Calculations on Au2 In3 Sn1 (R3m, no. 160) with DFT-PBEsol (remark: without LO-TO splitting) yield a top optical phonon of 132 cm-1.
Calculations on Hf1 S1 Se1 (P3m1, no. 156) with HSE06+D3(BJ) yield a calculated band gap of 0.8 eV.
Calculations on Cd1 Pb3 Se1 Te3 (Amm2, no. 38) with DFT-HSE06 (remark: without LO-TO splitting) yield a top optical phonon of 139 cm-1.
With r2SCAN+SOC, we obtain for Ag5 Pt1 (Pmmm, no. 47) (remark: doubtful: it includes the strain energy of another functional's geometry) an energy of formation of 0.0 eV/atom.
With DFT-HSE06, we obtain for Al1 In1 Mg1 Te4 (I-4, no. 82) a calculated smallest direct gap of 2.354 eV and a hole mass (harmonic mean over directions) of 0.420 m_e.
Calculations on ordered Cd<sub>0.8</sub>Zn<sub>0.2</sub>S<sub>0.6</sub>Se<sub>0.4</sub> (Imm2, no. 44) with DFT-r2SCAN (remark: without LO-TO splitting) yield a top optical phonon of 308 cm-1.
Calculations on Al1 Ba2 Si1 (R3m, no. 160) with HISS (remark: doubtful: the cell's symmetry or starting geometry may have kept it from a lower structure) yield a volume of 38 Å³/atom.
With PET-OMat-S (machine-learned potential), we obtain for Ag1 Lu1 Pd2 (P4/mmm, no. 123) a shear modulus (Hill average) of 48.48 GPa, a Young's modulus (Hill average) of 127.8 GPa, an elastic constant C11 of 161.2 GPa, an elastic constant C12 of 86.17 GPa, an elastic constant C13 of 96.48 GPa and an elastic constant C33 of 177.0 GPa.